DFT results

amorphous Si₃N₄ surface with 4.3 NH₂ nm⁻² and 4.3 NH nm⁻², hexafluoroacetylacetone (enol) adsorbed, simulation cell cross-section 1.16 nm² by r2SCAN+rVV10 (remark: one patch of a glass that a learned potential made; the slab has a lower form) → change in the cell's dipole moment on adsorption (positive if its positive end points outward) -0.26 e Å, zero-point correction to the adsorption energy 0.02 eV, harmonic entropy of adsorption (250 °C, 1 bar) -194 J/(mol K)
a-SiO₂ slab with 4.1 surface OH per nm², thiophene adsorbed, simulation cell cross-section 1.45 nm² by r2SCAN+rVV10 (remark: one patch of a glass that a learned potential made; the reference surface relaxed to a lower form; the slab has a lower form) → change in the cell's dipole moment on adsorption (positive if its positive end points outward) -0.04 e Å, zero-point correction to the adsorption energy 0.02 eV, harmonic entropy of adsorption (250 °C, 1 bar) -146 J/(mol K)
Ru (0001), bare, tricarbonyl(trimethylenemethane)ruthenium adsorbed, simulation cell cross-section 1.01 nm² by r2SCAN+rVV10 (remark: the adsorbed molecule has a nearly broken bond) → change in the cell's dipole moment on adsorption (positive if its positive end points outward) 0.15 e Å, change in work function on adsorption -0.31 eV, zero-point correction to the adsorption energy -0.21 eV, harmonic entropy of adsorption (250 °C, 1 bar) -209 J/(mol K)
(111)-oriented TiN terminated by a full monolayer of fluorine instead of the next plane of nitrogen, tricarbonyl(trimethylenemethane)ruthenium adsorbed, simulation cell cross-section 0.93 nm² by r2SCAN+rVV10 → change in the cell's dipole moment on adsorption (positive if its positive end points outward) 0.33 e Å, change in work function on adsorption -0.65 eV, zero-point correction to the adsorption energy 0.01 eV, harmonic entropy of adsorption (250 °C, 1 bar) -173 J/(mol K)
a-Al₂O₃ slab with 7.2 surface OH per nm², dicarbonyl(cyclopentadienyl)cobalt adsorbed, simulation cell cross-section 1.11 nm² by r2SCAN+rVV10 (remark: includes a surface proton's move; one patch of a glass that a learned potential made; the slab has a lower form) → change in the cell's dipole moment on adsorption (positive if its positive end points outward) 0.51 e Å, zero-point correction to the adsorption energy 0.05 eV, harmonic entropy of adsorption (250 °C, 1 bar) -192 J/(mol K)